Within DFT (r2SCAN), cubic GdAlO₃ is found to have a largest spin moment within a sphere of 6.94 μB. Experiment gives GdAlO3 (Pnma) an ordered moment of 6.1 μB (for Gd, below 0.83 of the Néel temperature, neutron diffraction).
MnRh4Zn2Sn (P4/mmm) was studied in DFT (r2SCAN), where its largest spin moment within a sphere equals 3.95 μB.
monoclinic CsAgMnCl₄ (No. 11) was studied in r2SCAN+U+rVV10, where its largest spin moment within a sphere equals 4.29 μB.
Within DFT (r2SCAN), Mn3FeAs2 (Ibam) is found to have a largest spin moment within a sphere of 3.95 μB and a best other order less best altermagnet of -119 meV per magnetic atom.
Within r2SCAN+rVV10, NiIr2Se5 (Cmcm) is found to have a largest spin moment within a sphere of 0.62 μB.
Within DFT (r2SCAN), triclinic AgMg₂Nb₂O₈ (No. 2) is found to have a largest spin moment within a sphere of 0.48 μB.
monoclinic VP₂O₇ (No. 15) was studied in r2SCAN+U, where its largest spin moment within a sphere equals 0.72 μB.
monoclinic Cr₂Ni₆Pt (No. 12) was studied in DFT (r2SCAN), where its largest spin moment within a sphere equals 2.53 μB.
Within DFT (r2SCAN), trigonal MoMnAlC (No. 164) is found to have a largest spin moment within a sphere of 2.37 μB.
Within r2SCAN+rVV10, Co2VTe3 (P21/m) is found to have a largest spin moment within a sphere of 1.42 μB.
Within r2SCAN+rVV10, rhombohedral La₇AgBr₁₂ (No. 148) is found to have a largest spin moment within a sphere of 0.46 μB.
Within DFT (r2SCAN), URuSn (P-62m) is found to have a largest spin moment within a sphere of 2.00 μB.
Within r2SCAN+U, triclinic Ni₃Fe₄(PO₄)₆ (No. 2) is found to have a largest spin moment within a sphere of 3.96 μB.
Within DFT (r2SCAN), monoclinic La₈CoZn₂ (No. 12) is found to have a largest spin moment within a sphere of 1.51 μB.
Within DFT (r2SCAN), hexagonal V₃Zn₄ (No. 176) is found to have a largest spin moment within a sphere of 1.67 μB.
Within r2SCAN+rVV10, Ba2MnGaS5 (Cmc21) is found to have a largest spin moment within a sphere of 3.68 μB, a mean spin splitting in the top 1 eV of filled states of 0.006 eV, a mean spin splitting in the bottom 1 eV of empty states of 0.00 eV and a best other order less best altermagnet of 0.6 meV per magnetic atom.